First-principles data

AlIn3N4 (space group P3m1, No. 156) / GFN1-xTB (tight binding) / volume 16 Å^3/atom
Co2Ir2Mg2O9 (space group P-3c1, No. 165) / PBE+U / formation energy from the elements -1.7 eV atom⁻¹
Zn5Se2Te3 (space group R3m) / PET-OMat-S (machine-learned potential) / Voigt–Reuss–Hill shear modulus 22.40 GPa / Young's modulus E in the Hill approximation 57.83 GPa / elastic tensor component C11 81.17 GPa / elastic tensor component C12 30.78 GPa / elastic tensor component C13 25.41 GPa / elastic tensor component C33 88.76 GPa
Pt7Sb (space group Fm-3m, No. 225) / PBE / volume 16 Å^3/atom
Cd3Pt3Sn2 (space group Pm, No. 6), uniaxial strain ε = +1% along [001] / PBE / calculated Eg 0.0 eV
IrLaSi3 (space group I4mm, No. 107), -1.5% equibiaxial strain in (110) / PBEsol (remark: without LO-TO splitting) / highest Γ-point phonon frequency 400 cm-1
Mo3NbS8 (space group P-6m2, No. 187) / MACE-MPA-0 (machine-learned potential) (remark: doubtful: it includes the strain energy of another functional's geometry) / formation energy from the elements -0.9 eV atom⁻¹
CuAlAsCl (space group R3m) / PBEsol / volume 21 Å^3/atom